A K–Al defect pair (K(i)–Al(Si)) in α-quartz silica (P3221) (charge +1, spin 1/2, about C1 symmetry, nucleus: Al with 4 O at 1.68 to 1.79 Å, part of the defect, 1.79 Å from the atom with the most spin) was studied in PBEsol on HSE06 geometries (remark: HSE06, which gave the structure, may spread the hole too far; the isotropic part lacks core polarization), where its isotropic ²⁷Al hyperfine coupling a equals -21.9 MHz and its axial ²⁷Al hyperfine coupling b (A∥ = a + 2b) equals -0.57 MHz. A Si–C defect pair (Si(Al)–C(O)) in alpha-alumina (R-3c) (charge +2, spin 1/2, about C1 symmetry, nucleus: Al with 6 O at 1.83 to 2.01 Å, 2.95 Å from the atom with the most spin) was studied in DD-PBE0 on HSE06 geometries (remark: the isotropic part lacks core polarization), where its isotropic ²⁷Al hyperfine coupling a equals 15.0 MHz and its axial ²⁷Al hyperfine coupling b (A∥ = a + 2b) equals 1.61 MHz. A N–Ga defect pair (N(i)–Ga(Al)) in aluminum nitride (AlN) (charge +1, spin 1, about Cs symmetry, nucleus: Al with 4 N at 1.86 to 1.90 Å, 5.28 Å from the atom with the most spin, mean of 2 alike) was studied in PBEsol on HSE06 geometries (remark: the isotropic part lacks core polarization), where its isotropic ²⁷Al hyperfine coupling a equals 6.33 MHz and its axial ²⁷Al hyperfine coupling b (A∥ = a + 2b) equals 0.58 MHz. Al on In's site next to Al on In's site in bixbyite In2O3 (Ia-3) (charge +1, spin 1/2, on the In site with 6 O at a mean 2.18 Å and the In site with 6 O at a mean 2.19 Å, about C1 symmetry, nucleus: Al with 5 O at 1.84 to 1.95 Å, part of the defect, 2.85 Å from the atom with the most spin) was studied in DD-PBE0 on HSE06 geometries (remark: the isotropic part lacks core polarization), where its isotropic ²⁷Al hyperfine coupling a equals -2.92 MHz and its axial ²⁷Al hyperfine coupling b (A∥ = a + 2b) equals 0.52 MHz.